Calculated properties

PBEsol predicts that an arsenic-for-antimony substitution (As_Sb) in rhombohedral CdInSbTe (R3m) (1 out of 7) has a computed energy of the lowest unoccupied state relative to the highest occupied state of 0.050 eV. PBEsol gives a phosphorus-for-sulfur substitution (P_S) (site 2 of 2) in monoclinic RbAg3S2 (C2/m) (1 out of 12) a computed energy of the lowest unoccupied state relative to the highest occupied state of 0.000 eV. PBE0 gives Cu substituting for V in wolframite-type InVO4 (P2/c) (1 in 4) a computed energy of the lowest unoccupied state relative to the highest occupied state of 2.210 eV. HSE06 gives a neutral Ta vacancy (site 2 of 2) in Ta3VN4 (P-6m2) (32-atom cell) a computed energy of the lowest unoccupied state relative to the highest occupied state of 0.000 eV and a maximum atom-resolved spin moment of 0.199 μ_B. vdW-DF-cx predicts that a neutral copper vacancy (V_Cu) (next to 1 Cu and 4 S) in monoclinic Ba2LaCu5S6 (C2/m) (42 atoms per supercell) has a computed energy of the lowest unoccupied state relative to the highest occupied state of 0.000 eV. HSE06 predicts that a neutral In-on-As antisite (site 3 of 3) in InGaAsSb (Pmm2) (24-atom cell) has a computed energy of the lowest unoccupied state relative to the highest occupied state of 0.000 eV. PBE0 gives a neutral Gd vacancy in CaGd2O4 (Fd-3m) (28-atom cell) (remark: doubtful: the k-mesh, or the interpolation on it, may be too coarse) a computed energy of the lowest unoccupied state relative to the highest occupied state of 0.357 eV. mBEEF predicts that a neutral antimony vacancy (V_Sb) (site 1 of 6) in triclinic Ga7PSb6 (P1) (28 atoms per supercell) has a computed energy of the lowest unoccupied state relative to the highest occupied state of 0.000 eV.